Calculated properties

crystal & case & method & remark & outward normal displacement Δz of GaF$_{2}$ at 11.8 fs [Å] & outward normal displacement Δz of GaF$_{2}$ at 23.8 fs [Å] & outward normal displacement Δz of GaF$_{2}$ at 38.8 fs [Å] & outward normal displacement Δz of GaF$_{2}$ at 56.8 fs [Å] & outward normal displacement Δz of GaF$_{2}$ at 82.3 fs [Å] & outward normal displacement Δz of GaF$_{2}$ at 113.8 fs [Å] \\
\hline
OH-bearing amorphous InGaZnO$_{4}$ in reconstructed form, with HF added at 6.9 per nm² & recoil ejection of GaF2 from the surface, individual trajectory after a 11.92 eV surface-normal kick toward the vacuum on GaF$_{2}$ as a whole, linked to the slab by 2 Ga–O bonds, its Ga located 1.08 Å below the uppermost atom, 1.16 nm² cell at 0 K & r²SCAN molecular dynamics & a learned potential made the glass & 0.530 & 1.02 & 1.53 & 2.01 & 2.52 & 3.00 \\